Calculated properties

| Formula | Symmetry | Case | Theory | Calculated band gap [eV] |
|---|---|---|---|---|
| hexagonal PdLa2As2 | P63/mmc, No. 194 | P = 1.5 GPa | vdW-DF-cx | 0.0 |